bare W(110), surface W atom (bonded to 10 W, and to Br and Hf of the adsorbate; level with the adsorbate-free surface's top heavy atom; one of 4 alike) beside reacted HfBr4 (split into Br2Hf (on W) and 2 × Br (on W)), coverage 0.88 per nm² / r2SCAN on r2SCAN+rVV10 geometries (remark: other products may be lower) / ground-state QTAIM charge of W -0.07 e / net Bader charge of the core-ionized tungsten atom, core-hole charge included -0.67 e / difference between the highest and lowest initial-state W 4f7/2 shifts of like atoms 0.34 eV